Computed values

LaInF6 [Fm-3m], +1% biaxial strain in the (001) plane | DFT-r2SCAN | lowest ω_opt(Γ) (< 0 if imaginary) 37.52 cm⁻¹ | one-third of the trace of the high-frequency dielectric tensor 1.954 | polarization-averaged long-wavelength refractive index 1.398 | double refraction (ne − no) 0.000
Fe2Co [P-3m1, #164], biaxially strained by -1.5% in the (0001) plane | r2SCAN+rVV10 | near-Fermi-level density of states (DOS, window half-width ≈ 0.2 eV) 0.313 states/eV per atom | spin polarization near EF -20.47 % | largest on-site spin moment 2.938 μ_B
SnGeO4 [Pmmm, #47] | SG4 | volume 11 A^3/atom
ZrVN2 [Pmma, #51] | DFT-r2SCAN | volumetric mass density 6.671 g/cm^3 | mean nearest-neighbour (NN) spacing 2.192 Å | a-axis lattice constant 5.361 Å | lattice parameter b 3.022 Å | unit cell dimension c 5.228 Å | mean bond length between the V site and its 6 nearest neighbours 2.200 Å
β-TiCu3, uniaxial [010] strain of -2% | r2SCAN+D3(BJ)-ATM | volume 12 A^3/atom
Cd3BeS3Te [P3m1] | HISS | computed electronic band gap 1.0 eV
PtCu2Al [F-43m] | DFT-PBEsol | E_f -0.5 eV per atom
KLaSn2O6 [Imm2, #44] | DFT-PBEsol | volume 13 A^3/atom
Al7P3As4 [R3m, #160] | HISS | computed electronic band gap 2.2 eV
TaMnIrNi [Pmmm, #47] | DFT (LDA) (remark: doubtful: it includes the strain energy of another functional's geometry) | E_f -0.3 eV per atom
SrCa2As2 [P-3m1], -1.2% biaxial strain in the (0001) plane | DFT-r2SCAN | a-axis lattice constant 4.753 Å | unit cell dimension c 7.733 Å | volumetric mass density 3.487 g/cm^3 | mean nearest-neighbour (NN) spacing 2.968 Å | shortest Ca nearest-neighbour distance 2.878 Å | longest Ca bond length in the first coordination shell 3.098 Å
Pb3SnO [Pm-3m] | DFT-PBEsol | ν (Hill average) 0.340 | polycrystalline longitudinal sound velocity 3.026 km s⁻¹ | vt (polycrystal) 1.490 km s⁻¹ | Debye temperature ΘD from the average sound velocity 170.6 K